Simulation summary

| crystal | symmetry | case | method | result |
|---|---|---|---|---|
| hexagonal K2Zn3As3 | P-62m, no. 189 | - | r2SCAN+rVV10 | atomic volume 28.9 Å³ per atom |
| orthorhombic Cs2CuVS4 | Fddd, no. 70 | gap: HSE06, wavelength: 589, thickness: 500 | r2SCAN+rVV10 | calculated Kane energy parameter of the lowest vertical band-to-band transition 0.02 eV |
| orthorhombic ScInF6 | Imma, no. 74 | - | r2SCAN | ΔHf -3.51 eV atom⁻¹ |
| tetragonal ErIrPtSi2 | P4/nmm, no. 129 | - | PBE | atomic volume 17.0 Å³ per atom |